DFT results

Ag (Fm-3m, no. 225), substitutional Hf by r2SCAN meta-GGA -> relaxation volume (216-site supercell) 3.9 Å³, distance from the defect atom to the nearest Ag atom 2.92 Å, Bader charge of the Hf defect atom 1.64 e
copper oxide Cu2O (Pn-3m, no. 224), H–H complex (H_i–H_i), lowest formation energy configuration for each q by DD-r2SCAN (remark: not checked against measurements) -> relaxation volume (charge 0) 9.3 Å³, slope of the formation energy with tensile biaxial strain in the (001) plane (charge 0, minimum over orientations) -42 meV/%, slope of the formation energy with tensile biaxial strain in the (001) plane (charge 0, maximum over orientations) 19 meV/%, slope of the formation energy with tensile strain under uniaxial stress along [110] (charge 0, minimum over orientations) -56 meV/%, slope of the formation energy with tensile strain under uniaxial stress along [110] (charge 0, maximum over orientations) 33 meV/%